DFT-LDA run on Y₃Sb₂Te (#164) finished: DOS within ~0.2 eV of EF = 0.297 states/eV per atom
r2SCAN+SOC run on Ti-Mo-Ga compound TiMo₆Ga (#38) (remark: doubtful: the average over energy may be far from the value at the Fermi level itself, and can even change the other way) finished: DOS within ~0.2 eV of EF = 0.780 states/eV per atom
TPSS run on Ba-La-Ni-Bi compound BaLaNi₂Bi₂ (#164) finished: DOS within ~0.2 eV of EF = 0.751 states/eV per atom
DFT (r2SCAN) run on CoB (cobalt monoboride) (#62), biaxially strained by +3% in the (010) plane finished: DOS within ~0.2 eV of EF = 0.322 states/eV per atom, energy difference ΔE with respect to the unstrained lattice = 20.81 meV per atom, direction-averaged in-plane stress σip (positive for tension) = 13.85 GPa
hybrid DFT (HSE06) run on PtTiGeSi (#31) finished: DOS within ~0.2 eV of EF = 0.267 states/eV per atom
r2SCAN+SOC run on Mg-Pt-Pd-Ga compound Mg₃Pt₂PdGa₃ (#189) (remark: doubtful) finished: DOS within ~0.2 eV of EF = 0.287 states/eV per atom
DFT (r2SCAN) run on palladium copper antimonide (PdCu₄Sb) (#216) finished: DOS within ~0.2 eV of EF = 0.385 states/eV per atom
hybrid DFT (HSE06) run on zeta′-Au₅Sn, uniaxial strain ε = +1.5% along [0001] finished: DOS within ~0.2 eV of EF = 0.202 states/eV per atom, energy difference ΔE with respect to the unstrained lattice = 1.316 meV per atom, tension-positive uniaxial stress = 1.625 GPa